Simulation summary

Within transition-state theory on HSE06-D3(BJ)//r2SCAN+rVV10, the reaction MoO2(acac)* + H2 → (MoO2(acac)·H2)* (with its H-H bond parted) on amorphous MoO3 with 4.1 OH per nm² (a model of molybdenum's native oxide), carrying the product of O-H* + MoO2(acac)2 → O-MoO2(acac)* + Hacac (A = 1.46 nm², P = 10 Pa) (remark: not checked against measurements; from a constrained structure, not a true saddle; one patch of a glass that a learned potential made; the precursor's own reaction is doubtful; with estimated vibrations) is found to have an Arrhenius activation energy of the reaction from the adsorbed state at 250 °C of 1.80 eV, a base-10 logarithm of the unimolecular rate constant from the adsorbed state in s⁻¹ at 250 °C of -6.1, a log10(k_rev/s⁻¹) at 250 °C of -10.1 and a log10 of the reaction probability at 250 °C of -18.2. Within transition-state theory on r2SCAN+rVV10, the reaction [C4H9S]* + Ru(tmm)(CO)3 → [C4H9S]Ru(tmm)(CO)2* + CO (Ru(tmm)(CO)3 = tricarbonyl(trimethylenemethane)ruthenium) at a full inhibitor layer of butanethiol (bound by BuSH + OH* → C4H9S* + H2O; 5.7 per nm²) on wurtzite-structure (B4) CoO(0001) with 5.7 bridging OH per nm², standing in for the native oxide of cobalt (A = 1.40 nm², P = 10 Pa) (remark: not checked against measurements; from a constrained structure, not a true saddle; with estimated vibrations) is found to have an Arrhenius activation energy of the reaction from the adsorbed state at 250 °C of 6.27 eV, a log10 of the frequency factor for reaction of the adsorbed molecule in s⁻¹ at 250 °C of 13.0, a base-10 logarithm of the unimolecular rate constant from the adsorbed state in s⁻¹ at 250 °C of -47.3 and a log10 of the reaction probability at 250 °C of -62.4. The reaction Ru(tmm)(CO)3 → Ru(tmm)(CO)2* + CO (Ru(tmm)(CO)3 = tricarbonyl(trimethylenemethane)ruthenium) at a full inhibitor layer of butanethiol (bound by BuSH + F* → C4H9S* + HF; 4.2 per nm²), less one molecule per cell, on amorphous HfO2 slab terminated by 6.7 F per nm² (A = 1.19 nm², P = 10 Pa) was studied in transition-state theory on ωB97M-V//r2SCAN+rVV10 (remark: not checked against measurements; one patch of a glass that a learned potential made; the slab has a lower form; with estimated vibrations), where its Arrhenius activation energy of the reaction from the adsorbed state at 250 °C equals 1.73 eV, its base-10 logarithm of the unimolecular rate constant from the adsorbed state in s⁻¹ at 250 °C equals -4.0, its log10(k_rev/s⁻¹) at 250 °C equals 10.1 and its log10 of the reaction probability at 250 °C equals -14.4. Within transition-state theory on rev-vdW-DF2//r2SCAN+rVV10, the reaction [C6H8]H* + RuO4 → [C6H8]ORuO2(OH)* at a full inhibitor layer of 1-hexyne (bound by BuCCH → C6H9* + ½ H2; 6.3 per nm²) on bare Ru(0001) (1.57 nm² cell, gas at 10 Pa) (remark: not checked against measurements; an unconfirmed saddle; the adsorbed precursor is ionized, so this holds only at about one per cell; with estimated vibrations) is found to have an Arrhenius activation energy of the reaction from the adsorbed state at 250 °C of 1.11 eV and a base-10 logarithm of the unimolecular rate constant from the adsorbed state in s⁻¹ at 250 °C of 0.1.